Calculated properties

Q: What does r2SCAN meta-GGA give for a Zn atom (bonded to 5 O; 3.23 Å from the defect) at an O vacancy holding one H (charge -1; as H on metal; the missing O was bonded to 2 Ga and 2 Zn; nearest metals Ga at 1.8 Å, Zn at 2.5 Å, Ga at 2.9 Å, In at 3.3 Å and Zn at 3.5 Å) in amorphous InGaZnO4 of low density (5.24 g/cm³) (remark: such values missed their lab check; a learned potential made the glass; it may ionize in a larger cell; metals trap two of the electrons, and in HSE06 such forms are almost never as stable as charge +1; includes a lasting rearrangement of the glass)?
A: The ⁶⁷Zn quadrupolar coupling constant C_Q is 13.9 MHz and the quadrupole asymmetry parameter η is 0.35.

Task: estimate the CCSD(T)//ωB97X-D3(BJ) result for the process e⁻ + Mg(O2CH)2 → Mg(O2CH)⁻ + O2CH (DEA, gas phase) (remark: not checked against measurements).
Answer: thermodynamic threshold energy at 0 K 4.76 eV

Q: What does r2SCAN+rVV10 give for SiMe2(NMe2)2 adsorbed on amorphous SiO2 with 4.1 F per nm² (coverage 0.69 per nm², intact) (remark: one small patch, and a learned potential made the glass; the surface is metastable, as it has a lower form)?
A: The Q_Bader(adsorbate), net is 0.04 e and the adsorption-induced vacuum level shift is -0.16 eV.

Task: estimate the ωB97X-D3(BJ) result for gaseous SeHEt⁺ (doublet, cation of: ethylhydridoselenium).
Answer: central atom–ligand distance d(Se–H) 1.476 Å, central atom–ligand distance d(Se–C) 1.936 Å and C–Se–H valence angle 97 degrees

Q: What does ωB97M-V//r2SCAN+rVV10 give for the etch step *Hf + *NH2 + HI(g) → *Hf-I + NH3(g) (HI turning NH2 into NH3) on aminated (001) monoclinic HfO2 covered by 3.8 bridging NH2 and 3.8 bridging OH per square nanometre (lateral cell area of 1.06 nm²) (remark: not checked against measurements; a better way to the gas may need less; the surface is metastable, as it has a lower form)?
A: The desorption energy (E_des) of the gas-phase product is 1.26 eV.

Task: estimate the transition-state theory on rev-vdW-DF2//r2SCAN+rVV10 result for the reaction O-[C3H9Si]* + Mo(MeCp)(CO)2(NO) → O-Mo(CO)2(NO)* + [C3H9Si]MeCp (Mo(MeCp)(CO)2(NO) = dicarbonyl(methylcyclopentadienyl)(nitrosyl)molybdenum) at a full inhibitor layer of (dimethylamino)trimethylsilane (bound by SiMe3(NMe2) + H* → SiC3H9* + C2H7N; 2.7 per nm²) on non-crystalline Al2O3 with 7.2 surface OH groups per square nanometer (surface cell area 1.11 nm², p = 10 Pa) (remark: not checked against measurements; one patch of a glass that a learned potential made; the slab has a lower form; with estimated vibrations).
Answer: base-10 logarithm of the unimolecular rate constant from the adsorbed state in s⁻¹ at 250 °C -20.8

Q: What does r2SCAN+rVV10 give for a surface Ti atom (bonded to 8 Si, and to C and Co of the adsorbate; level with the adsorbate-free surface's top heavy atom) beside reacted CoCp(CO)2 (split into C5H5Co (on Si and Ti), CO (on Ti) and CO (on Si and Ti)) on clean C54-TiSi2(001) (surface coverage 0.64 nm⁻²) (remark: the thin slab distorts; the surface is metastable, as it has a lower form; other products may be lower)?
A: The smallest bonded Ti–Si distance is 2.56 Å, the longest Ti–Si bond length is 2.83 Å, the surface–adsorbate Ti–C bond length is 2.09 Å and the surface–adsorbate Ti–Co bond length is 3.11 Å.

Task: estimate the rev-vdW-DF2 result for solid Al(C3H9As)Cl3 (C3H9As has SMILES C[As](C)C) (P21/m molecular solid, 2 f.u. in each primitive cell, hypothetical packing borrowed from the analogous gallium compound).
Answer: mass density 1.794 g/cm3, unique-axis lattice constant 10.113 Å and wavenumber of the softest optical mode at Γ 41 cm^-1

Q: What does PBE0-D3(BJ)//ωB97X-D3(BJ) give for the gas-phase dissociative ionization e⁻ + GaH3(OMe2) → GaH3 + Me2O⁺ + 2 e⁻ (remark: not checked against measurements)?
A: The thermodynamic threshold energy at 0 K is 10.19 eV.

Task: estimate the harmonic transition-state theory on r2SCAN+rVV10//rev-vdW-DF2 result for surface decomposition of SiClOH* to SiOH* + Cl* on the Si termination of tetragonal-phase WSi2(112) (remark: the same calculation in rev-vdW-DF2 missed its lab check on barriers).
Answer: decadic logarithm of the forward rate coefficient in s⁻¹ at 200 °C 8.7, decadic logarithm of the forward rate coefficient in s⁻¹ at 300 °C 9.4 and decadic logarithm of the forward rate coefficient in s⁻¹ at 400 °C 9.9

Task: estimate the ωB97M-V/SMD//B3LYP-D4 with no outer waters result for the aqueous half-reaction [Mn(OH)4(H2O)2]⁻ + H⁺ + e⁻ ⇌ [Mn(OH)3(H2O)]⁻ + 2 H2O (remark: this method missed its lab check; the method's mean absolute error on like measurements is 0.49 V; a structure keeps a stray imaginary mode).
Answer: E° vs SHE 0.51 V

Task: estimate the LAK on r2SCAN geometries result for an In atom (bonded to 5 O; 3.05 Å from the defect) at an O vacancy holding two H (charge +2; as one H on metal and a hydroxyl; the missing O was bonded to 3 In; nearest metals In at 2.1 Å, In at 2.5 Å, Zn at 2.8 Å, In at 2.9 Å and Zn at 3.4 Å) in amorphous oxide with a metal composition of In:Ga:Zn = 4:2:3 (remark: such values missed their lab check, which had only other elements; a learned potential made the glass).
Answer: ¹¹⁵In quadrupolar coupling constant C_Q 313 MHz

Q: What does r2SCAN+rVV10 give for the etch step *RuF4 + *F → RuF5(g) (the Ru is an adatom, and takes F from the terrace) on Ru(0001) with 4.0 F/nm² on the terrace (lateral cell area of 1.01 nm²) (remark: the initial surface has a lower form; the open-shell product is less sure)?
A: The zero-point energy correction to the reaction energy, products separated is 0.01 eV.

Q: What does DFT (PBEsol) give for HfO2:Zr in the polar orthorhombic phase at 50% cation substitution, the dopants filling adjacent (010) cation planes in turn (zero stress, Hf16Zr16O64 supercell, single domain, axis 1 ∥ long axis, axis 3 ∥ P (fluorite reference)) (remark: not checked against measurements)?
A: The stiffness tensor element c44 is 86 GPa, the stiffness tensor element c55 is 89 GPa and the stiffness tensor element c66 is 128 GPa.

Q: What does ωB97M-V//ωB97X-D3(BJ) give for the gas-phase dissociation HfCp2(OH)⁻ → HfCp(OH)⁻ + Cp (remark: not checked against measurements; more diffuse functions might bind the anion more; the ion is at best metastable)?
A: The ΔE_diss(0 K) is 4.08 eV.

Task: estimate the r2SCAN+rVV10 result for polar orthorhombic (Pca21) ZrO2 with Er on 18.8% of the cation sites and compensating vacancies on 4.69% of the O sites (σ = 0, single SQS configuration, Zr26Er6O61) (remark: the polar phase is strongly distorted; a more distorted form of the stress-free polar phase is lower).
Answer: effective coordination number of Er 6.5, mean interatomic distance from Er to its bonded neighbors 2.268 Å, effective coordination number of Zr 6.5, mean interatomic distance from Zr to its bonded neighbors 2.143 Å, effective coordination number of O 3.4 and mean interatomic distance from O to its bonded neighbors 2.160 Å